DFT results

- Ca6In5 (Immm, orthorhombic): r2SCAN meta-GGA reflection dip wavelength λ_dip 550 nm, reflectance at the local minimum of the reflection spectrum 48 %
- RhPd6Au (P4/mmm): r2SCAN meta-GGA color coordinate L* 87, CIELAB red-green coordinate a* 1, CIE 1976 b* coordinate 2, C* value in CIELAB color space 3
- C16H15N3S2 (P-1): r2SCAN+rVV10 energy separation ΔE to the next valence band 0.00 eV
- CaAu2Si (Cmcm, orthorhombic): r2SCAN meta-GGA imaginary dielectric function ε_2 (interband only) at 3 eV 17, imaginary dielectric function ε_2 (interband only) at 5 eV 5.8